Simulation summary

When RuC4O4 (space group Ibam) is calculated with DFT-HSE06, the calculated lowest direct band-gap energy E_dir is 3.124 eV.

We ran SOGGA on Co1 Cu1 Ir1 Sn1 (space group No. 216) and found that its V/N is 13.7 Å^3/atom.

We ran r2SCANh on Ca2 In3 O8 Sc1 (space group No. 8) and found that its calculated energy band gap is 3.92 eV.

When double perovskite Sr2CoNbO6 (space group No. 225) is calculated with DFT-PBEsol, the calculated lowest direct band-gap energy E_dir is 0.660 eV.

In experiments on unstrained Co1 Pt1 (phase not stated), the band gap is 0 eV (metallic, no gap). We ran TASK on Co1 Pt1 (space group No. 164) (with the lattice vectors of CoNi) and found that its calculated energy band gap is 0.00 eV.

We ran DFT-PBEsol on Al2 Co1 Ga1 (space group No. 63) ((010) biaxial strain, ε∥ = -3%, ε⊥ = 0) and found that its calculated energy band gap is 0.00 eV.

We ran DFT-HSE06 on Cd5Be3S7Te (space group Cm) and found that its absorption edge at α = 10 μm⁻¹ is 3.951 eV, its 589 nm reflectivity is 17.18 %, its n at 589 nm is 2.416, its extinction coefficient κ (λ = 589 nm) is 0.000, its n at 193 nm is 2.582 and its extinction coefficient κ (λ = 193 nm) is 1.427.

We ran DFT-PBEsol on Br6 Cs1 V1 (space group No. 216) and found that its median optical excitation energy is 1.117 eV.

We ran DFT-r2SCAN on Si5Te6 (space group C2/m) (on the lattice of Si5Se6) and found that its electronic density of states near the Fermi level (within about 0.4 eV) is 0.312 states/eV per atom.

We ran optPBE-vdW on Ge1 Mo3 Si5 (space group No. 107) ((110) biaxial strain, ε∥ = +2%, ε⊥ = 0) and found that its electronic density of states near the Fermi level (within about 0.2 eV) is 0.127 states/eV per atom, its E(ε) − E(0) is 15.97 meV per atom and its mean in-plane stress (negative in compression) is 8.654 GPa.

When ZnSe (F-43m) is measured, the formation enthalpy is -163 kJ/mol (298 K). When zinc selenide (space group No. 166) is calculated with DFT (LDA) (remark: doubtful: it includes the strain energy of another functional's geometry), the formation enthalpy is -0.52 eV per atom.

We ran HSEsol on O6 Te1 W1 (space group No. 148) and found that its absorption edge at α = 10 μm⁻¹ is 4.074 eV, its 589 nm reflectivity is 15.96 %, its n at 589 nm is 2.331, its extinction coefficient κ (λ = 589 nm) is 0.000, its n at 193 nm is 1.667 and its extinction coefficient κ (λ = 193 nm) is 1.114.

When Ta4RhFe3 (space group P4/mmm) is calculated with DFT-HSE06, the V/N is 15.2 Å^3/atom.

When Co5 Nb1 V4 (space group No. 123) is calculated with BEEF-vdW, the V/N is 12.3 Å^3/atom.

We ran PET-OMat-S (machine-learned potential) on Au3 Cu3 In5 Pd1 (space group No. 156) and found that its formation enthalpy is -0.07 eV per atom.

When Al5 As1 Ga1 P5 (space group No. 1) is calculated with DFT-HSE06, the calculated energy band gap is 2.16 eV.